[r2SCAN+rVV10] monoclinic Ba3Bi4Cs2 (P2_1/c, no. 14): volume per atom = 45.0 A^3/atom
[r2SCAN+U] rhombohedral Al2GeNiO6 (R3, no. 146): volume per atom = 9.0 A^3/atom
[r2SCAN+U] monoclinic Mg7MnO10V2 (C2/m, no. 12): volume per atom = 9.6 A^3/atom
[r2SCAN] trigonal Cr4CuS8V (P3m1, no. 156): volume per atom = 17.2 A^3/atom